Calculated properties

LiErO2 (I41/amd, No. 141) | r2SCAN meta-GGA | density 6.99 g/cm^3 | decomposition energy ΔEd (compound minus competing phases) 16 meV atom⁻¹
FeOF (Pmn21), transition: Néel | r²SCAN+U fit to orders | Néel temperature in the mean-field approximation from a fit to the energies of magnetic configurations 693 K | paramagnetic Curie temperature θp by total-energy mapping of magnetic orders -1204 K
Tl3SbS3 (R3m) | an optimally tuned hybrid (PBE-based, with a spin-orbit correction) | offset of the lowest direct gap above the band gap, calculated with the optimally tuned hybrid 0.25 eV
PuV2O7 (Cmc21) | r2SCAN meta-GGA (remark: the magnetic order is undecided) | net magnetization 0.40 μB per atom